Calculated properties

* reaction RuCp2* + H* → Ru(Cp)* + CpH* on Al-terminated RuAl(100) precovered with 16.1 H per nm², 1.61 nm² surface supercell: harmonic transition-state theory on optB88-vdW//rev-vdW-DF2 (remark: the same calculation in rev-vdW-DF2 missed its lab check on clean surfaces' barriers; the layer rearranges into a higher form than its reference, and a lower one may exist; DFT didn't follow the whole path; may be too fast, as any rise to the separated fragments isn't counted) log10 of the forward rate constant in s⁻¹ (200 °C, per site at unit coverages) -3.2, log10 of the forward rate constant in s⁻¹ (300 °C, per site at unit coverages) -0.5, log10 of the forward rate constant in s⁻¹ (400 °C, per site at unit coverages) 1.4
* Cl-covered Rh(100) at a coverage of 7.0 Cl atoms/nm², starting from the clean surface, reaction 1/2 Cl2(g) → Cl(surface), surface unit cell of 1.15 nm²: r2SCAN+rVV10 (remark: this method missed its lab check; its electronic state is in doubt; r2SCAN+rVV10's magnetism here may be an artefact) mean reaction energy (from zero up to this coverage) -2.47 eV, mean reaction energy (from 3.5 per nm² up to this coverage) -2.21 eV
* NNb2 (P-31m), vacancy-mediated tantalum diffusion, occupying the Nb lattice site, associated with a missing Nb atom: optB86b-vdW on r2SCAN geometries (remark: not checked against measurements) solute-vacancy binding energy (positive if they attract) 0.03 eV
* amorphous phase of In-Ga-Zn-O with 2:1:2 cation stoichiometry, Zn atom (bonded to 4 O; 2.50 Å from the defect) at two interstitial H from a split H2 (charge 0; as one H on metal and a hydroxyl; the metals nearest to either H are In at 1.9 Å, Zn at 2.4 Å, Zn at 2.4 Å, Zn at 2.5 Å and Zn at 2.5 Å): HSE06 on r2SCAN geometries (remark: such values missed their lab check; a learned potential made the glass) quadrupole coupling C_Q of ⁶⁷Zn -25.7 MHz
* SiH3CH3 adsorbed on Si-terminated CoSi2(111) precovered with 0.7 iPr-dad per nm², 1.49 nm² cell, iPr-dad: 1,4-diisopropyl-1,4-diazabutadiene: rev-vdW-DF2 (remark: this method missed its lab check on clean surfaces) adsorption energy (negative if bound) -0.37 eV
* Ir(C2H4)2Cp adsorbed on Ir(111) precovered with 1.9 (Cp) per nm², 1.61 nm² surface supercell: rev-vdW-DF2 (remark: this method missed its lab check on clean surfaces; the layer has a lower arrangement that the search missed) formation energy (against Ir(C2H4)2Cp(g)) -1.00 eV
* B6Nb5 (Cmmm), cell chosen so that a < b: RPBE + Boltzmann transport (remark: the same calculation in r2SCAN missed its lab check) phonon-limited resistivity at 673 K (along a) 31.5 μΩ cm, phonon-limited resistivity at 673 K (along b) 35.7 μΩ cm, phonon-limited resistivity at 673 K (along c) 39.8 μΩ cm, phonon-limited resistivity at 673 K (averaged over directions) 35.3 μΩ cm
* elementary step Si2H6* → SiH3SiH2* + H* on CoSi(100) (Co/Si termination, Cl precoverage 8.5 nm⁻²), 1.17 nm² surface supercell: optB88-vdW//rev-vdW-DF2 (remark: the same calculation in rev-vdW-DF2 missed its lab check on clean surfaces' barriers; the surface itself rearranges; the layer rearranges into a higher form than its reference, and a lower one may exist) reverse activation barrier from the separately adsorbed products 0.32 eV